Crystal; Symmetry; System; Functional; Remark; ¹⁷O C_Q [MHz]; N↑ − N↓ in the atom's Voronoi cell [electrons]
HfSiO₄; I4₁/amd; v_Hf, charge +1, spin 1/2, about C1 symmetry, nucleus: O with 1 Si at 1.63 Å and 2 Hf at 2.12 to 2.33 Å, 2.68 Å from the atom with the most spin; r2SCAN on HSE06 geometries; the state is in doubt; 2.76; 0.053